Computed values

| Compound | Space group | System | Method | Remark | Result |
|---|---|---|---|---|---|
| Al4NAs3 | #5 | neutral Al self-interstitial (Al_i), supercell of 48 atoms | HSE06 hybrid DFT | - | density of states within about 0.4 eV of the Fermi level 0.059 states/eV per atom |
| Nb7Ta5 | #65 | neutral Ta vacancy defect (Vac_Ta) (site 1 of 3), supercell of 24 atoms | r2SCAN-L | - | density of states within about 0.4 eV of the Fermi level 1.367 states/eV per atom |
| Al2V3HfC2 | #156 | substitutional Ti impurity at the vanadium site (Ti_V) (site 3 of 3), 1 of 12 replaced | AM05 | - | density of states within about 0.4 eV of the Fermi level 0.530 states/eV per atom |
| Zn2Cu2Ca3Sb4 | #164 | - | DFT (PBEsol) | doubtful: the average over energy may be far from the value at the Fermi level itself, and can even change the other way | density of states within about 0.4 eV of the Fermi level 0.143 states/eV per atom |
| Ti3SnC | C2/m | Ta substituting for Ti (site 2 of 2), 1 in 18 | optB88-vdW | - | density of states within about 0.4 eV of the Fermi level 0.945 states/eV per atom |
| Zr2CN | #156 | - | DFT (PBEsol) | - | density of states within about 0.4 eV of the Fermi level 0.255 states/eV per atom |
| Pd5Nb4 | #139 | - | r2SCAN meta-GGA | - | density of states within about 0.4 eV of the Fermi level 0.783 states/eV per atom |
| AlIn3N3P | #156 | substitutional C impurity at the N site (C_N) (next to 1 Al), 1 of 12 replaced | DFT (PBEsol) | - | density of states within about 0.4 eV of the Fermi level 0.078 states/eV per atom |
| LaGeI | P-3m1 | - | r2SCAN-L | - | density of states within about 0.4 eV of the Fermi level 0.310 states/eV per atom |
| Hf5NbN6 | R32 | neutral Hf-on-Nb antisite, 48-atom cell | HSE06 hybrid DFT | - | density of states within about 0.4 eV of the Fermi level 0.222 states/eV per atom |
| Tl2CoGeO6 | #146 | substitutional Si impurity at the Tl site (Si_Tl) (site 2 of 2), 1 of 8 replaced | r2SCAN meta-GGA | - | density of states within about 0.4 eV of the Fermi level 0.063 states/eV per atom; spin polarisation near the Fermi level -25.60 %; net spin moment of the cell 11.89 μB; largest spin moment on one atom 2.613 μB |
| Y4SrSe5 | #166 | - | r2SCAN+SOC | - | density of states within about 0.4 eV of the Fermi level 0.397 states/eV per atom |
| Nb2ZrHfN4 | #156 | - | DFT (PBEsol) | - | density of states within about 0.4 eV of the Fermi level 0.292 states/eV per atom |
| AlMoTa2N2 | #129 | neutral Ta vacancy defect (Vac_Ta) (site 2 of 2), supercell of 48 atoms | r2SCAN+D3(BJ) | - | density of states within about 0.4 eV of the Fermi level 0.236 states/eV per atom |
| Ga2Zn4Ba3 | #12 | substitutional Al impurity at the Zn site (Al_Zn) (next to 2 Ga and 1 Zn), 1 of 12 replaced | r2SCAN meta-GGA | doubtful: the cells may differ in a second way, such as a distortion that only some of them made, so their differences needn't come from the stated change | density of states within about 0.4 eV of the Fermi level 0.827 states/eV per atom |
| Nb5B2As | Fmmm | neutral B vacancy, 32-atom cell | r2SCAN meta-GGA | - | density of states within about 0.4 eV of the Fermi level 0.378 states/eV per atom |
| Zn6AuPt2 | #12 | substitutional Ag impurity at the Zn site (Ag_Zn) (next to 3 Au, 4 Pt and 5 Zn), 1 of 24 replaced | r2SCAN meta-GGA | - | density of states within about 0.4 eV of the Fermi level 0.256 states/eV per atom |
| AlFeMnMo | #99 | substitutional vanadium impurity at the Mn site, 1 of 8 replaced | DFT-LDA | - | density of states within about 0.4 eV of the Fermi level 0.755 states/eV per atom |
| Zr8N7 | C2/m | P substituting for N (site 4 of 4), 1 in 14 | HSE06 hybrid DFT | - | density of states within about 0.4 eV of the Fermi level 0.278 states/eV per atom |
| Pd3Te8 | #148 | substitutional Sn impurity at the Pd site (Sn_Pd), 1 of 9 replaced | r2SCAN+SOC | - | density of states within about 0.4 eV of the Fermi level 0.534 states/eV per atom |
| ZnPdIr2Sc4 | #166 | - | DFT (PBEsol) | - | density of states within about 0.4 eV of the Fermi level 0.565 states/eV per atom |
| Cu3SbSe4 | #121 | substitutional Ca impurity at the Sb site (Ca_Sb), 1 of 4 replaced | GAM | - | density of states within about 0.4 eV of the Fermi level 0.538 states/eV per atom |
| BiRu2O6 | #162 | neutral O vacancy defect (Vac_O), supercell of 27 atoms | AM05 | - | density of states within about 0.4 eV of the Fermi level 0.707 states/eV per atom |
| Sn2CaSb | #123 | neutral Sn vacancy defect (Vac_Sn), supercell of 32 atoms | r2SCAN meta-GGA | - | density of states within about 0.4 eV of the Fermi level 0.469 states/eV per atom |